Simulation summary

Q: What does rVV10 give for 3R-indium monoselenide?
A: The calculated electronic gap between occupied and empty levels is 0.038 eV.

Q: What does r2SCAN+rVV10 give for a neutral Cu vacancy (4-fold site) in MnCu2O5 (C2/m) (32-atom cell, from the pure elements) (remark: doubtful: it includes the strain energy of another functional's geometry)?
A: The ΔE$_f$ is 2.16 eV.

Q: What does r2SCAN+rVV10 give for Ra$_2$YMoO$_6$ (Fm$\bar{3}$m)?
A: The density of states N(E) averaged over approximately E$_F$ ± 0.2 eV is 0.391 states/eV per atom.

Task: estimate the r2SCAN+rVV10 result for Lu$_\text{La}$ (site 1 of 2) in ordered LaTa$_{0.5}$Nb$_{0.5}$O$_4$ (P2) (1/4 substitution).
Answer: calculated widest band gap in the vicinity of the Fermi level 3.917 eV and calculated electronic gap between occupied and empty levels 3.917 eV

Q: What does HISS give for the (100) MoSi2-type Au$_2$Al surface (film 6.7 angstroms in thickness) (remark: doubtful: it includes the strain energy of another functional's geometry)?
A: The surface energy per unit area is 1.33 J m-2.

Q: What does DFT (r2SCAN) give for the (11$\bar{2}$0) BaLaNO surface (R3m) (film 5.7 angstroms in thickness)?
A: The surface energy per unit area is 1.14 J m-2.

Q: What does MGGAC give for beta-osmium tetraphosphide?
A: The median photon energy of the optical transitions is 5.194 eV.

Task: estimate the SevenNet-l3i5 (machine-learned potential) result for neutral V$_\text{P}$ (site 1 of 2) in ordered Sr$_2$PCl$_{0.5}$Br$_{0.5}$ (P2/m) (32-atom simulation cell, with respect to the elemental phases).
Answer: ΔE$_f$ 3.13 eV

Q: What does RPA@r2SCAN give for GaSiGe$_2$C$_3$N (Pm)?
A: The formation energy is -0.07 eV/atom.

Q: What does hybrid DFT (HSE06) give for the (100) ordered In$_{0.2}$Al$_{0.8}$P$_{0.2}$Sb$_{0.8}$ surface (I$\bar{4}$) (film 9.6 angstroms in thickness)?
A: The EA is 4.29 eV.

Task: estimate the DFT (r2SCAN) result for ordered In$_{0.8}$Al$_{0.1}$Ga$_{0.1}$As (Cm).
Answer: directionally averaged hole effective mass (harmonic mean) 0.065 mₑ and energy of mixing ΔE$_{mix}$ (reference states: In$_4$AlAs$_5$ and In$_4$GaAs$_5$, both in space group Imm2) 0.240 meV per atom

Q: What does MACE-MPA-0 (machine-learned potential) give for KCoCl$_3$ (P6$_3$/mmc)?
A: The atomic volume is 25.3 Å3/atom.

Q: What does DFT (PBEsol) give for the (100) UCuPO surface (P4/nmm) (film 7.4 angstroms in thickness)?
A: The WF is 3.70 eV.

Task: estimate the DFT (PBEsol) result for the (010) InAl$_2$P$_2$As surface (Cm) (film 6.0 angstroms in thickness).
Answer: ionization potential 5.47 eV

Task: estimate the HSEsol result for the (110) surface of YScPt2 (Fm-3m) (7.1 Å film) (remark: doubtful: it includes the strain energy of another functional's geometry).
Answer: surface energy per unit area 1.24 J m-2

Q: What does optPBE-vdW give for Zn substituting for Ga in Ti6Ga2C (Fm-3m) (1 in 8)?
A: The density of states N(E) averaged over approximately E$_F$ ± 0.4 eV is 1.084 states/eV per atom, the total magnetization of the cell is 8.667 μ_B and the maximum local spin moment is 0.261 μ_B.

Task: estimate the DFT (PBEsol) result for BaMgBiH (P3m1) (remark: without LO-TO splitting).
Answer: highest optical phonon frequency at Γ 975 1/cm

Task: estimate the PET-OMAD-S (machine-learned potential) result for Li$_2$CuSbS$_4$ (Pc).
Answer: B$_0$ 39 GPa

Q: What does mBJ give for Mg$_3$SnSSe$_3$ (Cm)?
A: The median photon energy of the optical transitions is 5.023 eV.

Task: estimate the DFT (PBEsol) result for Y2PtIn (P4/mmm).
Answer: atomic volume 23.1 Å3/atom

Task: estimate the N12 result for Al$_\text{Co}$ in inverse Heusler Mn$_2$CoGa (F$\bar{4}$3m) (1/8 substitution) (remark: doubtful: it includes the strain energy of another functional's geometry).
Answer: ΔE$_{sub}$ 0.46 eV

Task: estimate the PET-OMat-S (machine-learned potential) result for Hf$_2$Co$_2$Au (P4/mbm).
Answer: atomic volume 15.9 Å3/atom

Q: What does DFT (LDA) give for Ga$_\text{Zn}$ in ZnIr$_2$Te$_4$ (I4$_1$/amd) (1/4 substitution) (remark: doubtful: it includes the strain energy of another functional's geometry)?
A: The ΔE$_{sub}$ is 0.14 eV.

Task: estimate the WC result for Bi substituting for Cd in CdHg2ZnS4 (P3m1) (1 in 4).
Answer: calculated electronic gap between occupied and empty levels 0.000 eV

Q: What does DFT (r2SCAN) give for ZrTiSn (I4/mmm) (remark: doubtful; without LO-TO splitting)?
A: The highest optical phonon frequency at Γ is 246 1/cm.

Task: estimate the hybrid DFT (HSE06) result for the (100) surface of CsKPdH4 (I-4m2) (6.1 Å film).
Answer: EA 1.10 eV

Task: estimate the DFT (r2SCAN) result for fergusonite lutetium tantalate (C2/c).
Answer: directionally averaged hole effective mass (harmonic mean) 1.822 mₑ

Q: What does hybrid DFT (HSE06) give for the (010) surface of AuSnInSe3 (Cmcm) (13.9 Å film)?
A: The calculated min. direct gap is 1.691 eV.

Task: estimate the DFT (r2SCAN) result for Mn$_\text{Ga}$ in chalcopyrite copper gallium telluride (1/10 substitution).
Answer: a-axis length 6.033 angstrom, cell parameter along the c axis 12.04 angstrom, average of the 4 shortest interatomic distances from the doping site 2.694 angstrom and relative variation of the volume per atom 0.194 %

Task: estimate the DFT (PBEsol) result for Sc$_\text{Ca}$ in CaAg$_2$In$_2$ (Fmmm) (1/6 substitution).
Answer: ΔE$_{sub}$ 0.73 eV

Task: estimate the DFT (r2SCAN) result for neutral Al$_\text{i}$ in La$_2$Pt$_4$AlSi$_3$ (C222) (supercell size: 30 atoms).
Answer: density of states N(E) averaged over approximately E$_F$ ± 0.4 eV 0.403 states/eV per atom

Task: estimate the DFT (PBEsol) result for TaPtIn (F$\bar{4}$3m).
Answer: longitudinal sound velocity v$_l$ (polycrystalline) 4.442 km/s, v$_t$ (polycrystal) 2.272 km/s and elastic Debye temperature θ$_D$ 280.2 K